First-principles data

## Al3O5H [C2, No. 5]
r²SCAN results
V/N: 8.0 Å³ per atom

## SnBeZnSiN4 [Pc, No. 7], Li_Be
r2SCAN, against HSE06's band edges results
dopant acceptor level above the VBM: 0.78 eV
min(ET − EV, EC − ET) for the deepest defect level: 0.78 eV

## Cu2HgSnSe2S2 [C2]
r2SCAN+rVV10 results
modulus of rigidity (G): 22 GPa
modulus of elasticity in tension: 60 GPa

## intermetallic BaCoGa6 (113) [P4/mmm, No. 123], non-spin-polarized
PBEsol results
surface energy γ: 0.98 J/m²

## Ga2BeSiN4 [Pc, No. 7]
HSE06 results
computed minimum direct band gap: 5.08 eV

## SnPbK2I2Cl4 [P21/c, No. 14]
r2SCAN+rVV10 results
heat of formation: -1.48 eV per atom

## tantalum platinum carbide Ta2Pt2C [P-3m1, No. 164]
r²SCAN results
density: 17.44 g/cc
energy relative to competing phases: 199 meV atom⁻¹
crystal binding energy relative to isolated atoms: 7.51 eV per atom
DOS(EF): 0.79 per eV per atom

## LiPd4GeSi [P4/mmm], (112) surface
r²SCAN results
remark: on (112), C next to Pd, O to Pd and Si
r2SCAN energy of CO2 fragments coadsorbed on neighboring sites: -0.08 eV

## RuSeS [Pmn21, No. 31]
r²SCAN results
magnetization M: 0.00 μ_B/atom

## lanthanum niobium carbide La3Nb4C7 [Immm, No. 71], non-spin-polarized
r²SCAN results
heat of formation: -0.44 eV per atom

## barium strontium vanadium oxide Ba6Sr4V6O25 [P3, No. 143]
r²SCAN results
heat of formation: -3.11 eV per atom

## cadmium indium selenide Cd2In2Se5 [C2, No. 5]
r2SCAN+rVV10 results
heat of formation: -0.70 eV per atom

## lanthanum rhenium iridium silicide LaReIrSi2 [I-4m2, No. 119]
r²SCAN results
V/N: 18.1 Å³ per atom

## Ca4Ga6O14 (311) [Fmm2, No. 42]
r²SCAN results
surface energy γ: 1.12 J/m²

## LaInSe [P4/nmm], (112) surface
r2SCAN+rVV10 results
WF: 3.06 eV

## SrO2·8H2O [P2/c, No. 13]
r²SCAN results
magnetization M: 0.00 μ_B/atom